Computed values

r2SCAN+rVV10 run on tetragonal PrOBr (001)/cubic ZnGa2O4 (100) finished: shortest distance across the interface = 2.40 Å, interfacial dipole energy = -0.103 eV